Computed values

Calculations on CdAlSbS in No. 31 (temperature: 300) with Boltzmann equation in PBEsol yield an average lattice thermal conductivity at 300 K from the Boltzmann transport equation (PBEsol) of 7.73 W/m-K, a PBEsol Boltzmann-transport lattice thermal conductivity κl along the lowest-κ direction at 300 K of 6.56 W/m-K, a PBEsol-BTE phonon thermal conductivity anisotropy factor (maximum/minimum) at T = 300 K of 1.37, a mean frequency-normalised phonon broadening at 300 K from Boltzmann transport with the PBEsol functional of 1.37 % and a coherence fraction κC/κL at 300 K (PBEsol, BTE) of 0.58 %.

With Boltzmann equation in PBEsol, we obtain for chalcopyrite copper gallium telluride (temperature: 300) an average lattice thermal conductivity at 300 K from the Boltzmann transport equation (PBEsol) of 12.92 W/m-K, a PBEsol Boltzmann-transport lattice thermal conductivity κl along the lowest-κ direction at 300 K of 12.91 W/m-K, a PBEsol-BTE phonon thermal conductivity anisotropy factor (maximum/minimum) at T = 300 K of 1.00, a mean frequency-normalised phonon broadening at 300 K from Boltzmann transport with the PBEsol functional of 1.02 % and a coherence fraction κC/κL at 300 K (PBEsol, BTE) of 1.42 %. As measured, it has a thermal conductivity of 0.064 W/(cm K), or 6.4 W/(m K) (chalcopyrite).

With Boltzmann equation in PBEsol, we obtain for CaPtO3 in No. 63 (temperature: 300) an average lattice thermal conductivity at 300 K from the Boltzmann transport equation (PBEsol) of 24.41 W/m-K, a PBEsol Boltzmann-transport lattice thermal conductivity κl along the lowest-κ direction at 300 K of 10.83 W/m-K, a PBEsol-BTE phonon thermal conductivity anisotropy factor (maximum/minimum) at T = 300 K of 3.91, a mean frequency-normalised phonon broadening at 300 K from Boltzmann transport with the PBEsol functional of 0.80 % and a coherence fraction κC/κL at 300 K (PBEsol, BTE) of 0.91 %.

With Boltzmann equation in PBEsol, we obtain for GdCu6O8I in Fm-3m (temperature: 300) (remark: without scattering by electrons or spins; metallic, and in good metals electrons carry most of the heat; the lattice part leaves out scattering by electrons, so may be too high) an average lattice thermal conductivity at 300 K from the Boltzmann transport equation (PBEsol) of 11.22 W/m-K, a PBEsol Boltzmann-transport lattice thermal conductivity κl along the lowest-κ direction at 300 K of 11.22 W/m-K and a PBEsol-BTE phonon thermal conductivity anisotropy factor (maximum/minimum) at T = 300 K of 1.00.